DFT results

Within optB88-vdW//rev-vdW-DF2, AlH2Cp adsorbed on Al-terminated NiAl(100) (remark: the same calculation in rev-vdW-DF2 missed its lab check on binding energies; an adsorbate's ring lies on the surface, and has nearly left its metal) is found to have a harmonic free energy of adsorption at 10 Pa (200 °C) of -1.93 eV, a harmonic free energy of adsorption at 10 Pa (300 °C) of -1.61 eV and a harmonic free energy of adsorption at 10 Pa (400 °C) of -1.28 eV.